DFT results

[hybrid DFT (HSE06)] Heusler Pd2ZrAl (remark: not checked against measurements; the lattice has imaginary phonons at 295 K in one or more functionals): resistivity–mean free path product, constant-λ approximation = 11.5 ×10⁻¹⁶ Ω m²
[LAK] AgAuCd2 (Fm-3m), relaxed using the r2SCAN functional (remark: the lattice has imaginary phonons at 295 K in one or more functionals): resistivity–mean free path product, constant-λ approximation = 9.72 ×10⁻¹⁶ Ω m²
[DFT (r2SCAN)] amorphous InGaZnO4 with a low mass density of 5.24 g cm⁻³, O atom (bonded to 1 In and 2 Ga; 3.19 Å from the defect) at interstitial H (charge -1; as H on metal; nearest metals Ga at 1.5 Å, Zn at 2.7 Å, Ga at 2.8 Å, Ga at 3.0 Å and In at 3.0 Å) (remark: such values missed their lab check; a learned potential made the glass; usually not the lowest form at this charge): ¹⁷O quadrupole coupling C_Q (eQV_zz/h) = 3.71 MHz, EFG asymmetry parameter η = 0.49
[DFT (r2SCAN)] CoSi2 (Fm-3m), fluorite-type structure, under a constant hydrostatic pressure of 8 GPa, in tension along [100], other stresses relaxed, stress and strain counted from the hydrostatic state (remark: run without spin, though a magnetic state lies lower at the highest stress; past the first instability in r2SCAN): interatomic distance for the most elongated Si–Si neighbor pair under 60% tensile strain = 4.198 Å, interatomic distance for the most elongated Si–Si neighbor pair under 62.5% tensile strain = 4.263 Å, interatomic distance for the most elongated Si–Si neighbor pair under 65% tensile strain = 4.329 Å, interatomic distance for the most elongated Si–Si neighbor pair under 67.5% tensile strain = 4.395 Å, interatomic distance for the most elongated Si–Si neighbor pair under 70% tensile strain = 4.460 Å
[ωB97M-V/SMD//B3LYP-D4 with no outer waters] reaction [Sb(OH)3] + HF ⇌ [SbF(OH)2(H2O)] in aqueous solution (remark: not checked against measurements, and ωB97M-V/SMD's mean absolute error on binding constants is 8.1 log units): log Keq at 25 °C = 5.3, standard reaction Gibbs energy at 25 °C = -30.2 kJ mol⁻¹
[harmonic transition-state theory on optB88-vdW//rev-vdW-DF2] the reaction MoO(CH3)Cl2* → MoO(CH3)Cl* + Cl* on Mo(110) (remark: the same calculation in rev-vdW-DF2 missed its lab check on barriers): log10 of the reverse rate constant in s⁻¹ at 300 °C, per site at unit coverages = 7.8
[scalar-relativistic r²SCAN] isolated neutral Be–V diatomic system, lowest-lying state found, unrestricted orbitals: difference between the numbers of majority- and minority-spin electrons at 0.07 Å = 3, difference between the numbers of majority- and minority-spin electrons at 0.1 Å = 3, difference between the numbers of majority- and minority-spin electrons at 0.125 Å = 3, difference between the numbers of majority- and minority-spin electrons at 0.15 Å = 3, difference between the numbers of majority- and minority-spin electrons at 0.25 Å = 1, difference between the numbers of majority- and minority-spin electrons at 0.3 Å = 1
[rev-vdW-DF2] dissociation of adsorbed AlH(CH3) into adsorbed AlH and CH3 on the Al-terminated Al3Ta(110) surface (remark: this method puts whole depositions too far uphill): reaction energy for separately adsorbed reactants and products = 0.71 eV
[DFT (r2SCAN)] amorphous 1:3:2 indium-gallium-zinc oxide, O atom (bonded to 1 In, 1 Ga and 1 Zn; 2.21 Å from the defect) at interstitial H (charge -1; as a hydroxyl; nearest metals Zn at 2.4 Å, Zn at 2.5 Å, Ga at 2.5 Å, Zn at 2.8 Å and In at 3.1 Å) (remark: not checked against measurements; a learned potential made the glass; metals trap two of the electrons, and in HSE06 such forms are almost never as stable as charge +1; includes a lasting rearrangement of the glass; without the cell's charged background, about 0.2 eV higher per unit of positive charge; with the core hole its sign may differ): initial-state O 1s core-level binding energy shift relative to the O average in the defect-free film = -0.34 eV, initial-state O 1s core-level binding energy shift relative to the same atom in the defect-free structure = -0.07 eV
[HSE06 on r²SCAN geometries] amorphous In-Ga-Zn oxide (In:Ga:Zn = 1:1:2), In atom (bonded to 6 O at 2.15 to 2.54 Å), defect-free, quenched sample 6 (remark: such values missed their lab check, which had only other elements; a learned potential made the glass): ¹¹⁵In C_Q = 202 MHz
[LAK on r²SCAN geometries] amorphous In-Ga-O with In:Ga = 3:1, O atom (bonded to 2 In and 1 Ga; 2.60 Å from the defect) at interstitial H (charge -1; as a hydroxyl; nearest metals In at 2.6 Å, In at 2.6 Å, In at 2.6 Å, In at 2.8 Å and In at 3.1 Å) (remark: such values missed their lab check; a learned potential made the glass; it may ionize in a larger cell; metals trap two of the electrons, and in HSE06 such forms are almost never as stable as charge +1; includes a lasting rearrangement of the glass): ¹⁷O quadrupole coupling C_Q (eQV_zz/h) = 5.45 MHz
[HSE06//r²SCAN+rVV10] initially bare rutile SnO2(110), after replacing 1.6 O per nm² by 2 Cl each, 1.29 nm² cell (remark: sensitive to the slab's thickness): valence band maximum of the slab's upper half relative to vacuum = -8.56 eV, LUMO level of the upper half of the slab relative to vacuum = -5.80 eV
[r²SCAN+rVV10] ilmenite phase of GdScO3, R-3 structure at its equilibrium lattice parameters (remark: not checked against measurements; the ilmenite-type cell's phonons weren't tested): mean Gd–X distance (X = bonded atom) = 2.294 Å, Gd effective coordination number = 5.8, mean Sc–X distance (X = bonded atom) = 2.126 Å, Sc effective coordination number = 5.9
[DFT (r2SCAN)] amorphous In-Ga-Zn oxide (In:Ga:Zn = 3:1:2), Zn atom (neighbours O at 1.87, 1.93 and 2.01 Å; nearest metal Zn at 3.00 Å; 2.25 Å from the defect) at an O vacancy (charge +1; the missing O was bonded to 1 In, 1 Ga and 2 Zn; nearest metals Ga at 2.0 Å, Zn at 2.1 Å, Zn at 2.3 Å, In at 2.6 Å and Ga at 3.3 Å) (remark: a learned potential made the glass; this form is never the stable one in HSE06): local s spin magnetization inside the PAW sphere = 0.006 electrons, p-projected spin density integrated over the atomic PAW sphere = 0.017 electrons, net spin of d character in the atom's projector augmented-wave sphere = 0.012 electrons
[DFT-PBEsol] clean Si0.25Ge0.75(001)-2×1, band of the bend of SiH bonded to two Cl and Si (the lower in wavenumber of 2 such; one mode per cell) at the reacting site after the step SiH2Cl2(g) → SiHCl2* + H* (at the two atoms of one dimer (bare Si and bare Si)), 2.5 nm² cell (remark: the product may have lower forms): ω_harm = 705 1/cm
[LC-ωPBE-D3(BJ)/SMD//B3LYP-D4] the aqueous cleavage of the Si-N bond of Si(CH2SiH3)(OH)2-NHSiH3 (a cluster model of SiCN) by H3PO4, 3 further explicit waters, etchant at 1 mol/L, associative path (remark: this method missed its lab check; ωB97M-V's Si-N barriers are far below those from measured etch rates): largest free energy barrier at 25 °C measured from the reactants or any preceding minimum = 38.6 kJ mol⁻¹, log₁₀(k_TST/s⁻¹) per bond (25 °C, [etchant] = 1 M) = 6.0